compound  symmetry  method  DOS(E$_F$) [per eV per atom]
RhZn$_6$ intermetallic  Cmmm, No. 65  r2SCAN  0.34